Compound	Symmetry	Functional	Volume [Å^3/atom]
CuZnCl4	P-1	r2SCAN+rVV10	21.0
CaAgSi2	Pnma	r2SCAN	20.0